First-principles data

Within rev-vdW-DF2, the (10-11) surface plane of NbSi2 (space group #181) (outer planes as cut: Si/Si/Si/NbSi at depths of 0.0/0.1/0.7/1.2 Å) (remark: not checked against measurements) is found to have an E_vac − EF of 5.1 eV. As measured, NbSi2 (P6222) has a work function of 4.2 eV.
Within LDA on rescaled PBEsol geometries, the (335) surface plane of NiSi2 (fluorite structure, unreconstructed, terrace ending in a whole Si-Ni-Si layer, vicinal to (111), lowest-energy edge termination in PBEsol at midway chemical potentials, whose least coordinated atom is Si with 5 neighbours, stoichiometric) (remark: not checked against measurements) is found to have an E_vac − EF of 5.0 eV.